Simulation summary

Task: estimate the PBEsol+SOC result for La2CF2 [P-3m1].
Answer: mean electron effective mass 0.66 electron masses

Q: What does MGGAC give for BeZn4Se5 [I-4]?
A: The mean electron effective mass is 0.20 electron masses.

Task: estimate the rMS-RPBEl result for Ca2AlIn3O8 [Pm].
Answer: mean electron effective mass 0.33 electron masses

Q: What does TM give for InGaAl3Sb5 [Imm2]?
A: The mean electron effective mass is 0.14 electron masses.

Task: estimate the HSE result for NaLaBi2O6 [R3].
Answer: mean electron effective mass 0.45 electron masses

Q: What does r2SCAN+D3(BJ) give for Zr3PtS4Se2Te2 [P1]?
A: The mean electron effective mass is 0.53 electron masses.

Task: estimate the HSE result for KSbS2 [P-3m1].
Answer: mean electron effective mass 0.24 electron masses

Q: What does HSE give for KNaCdS2 [I-4m2]?
A: The mean electron effective mass is 0.26 electron masses.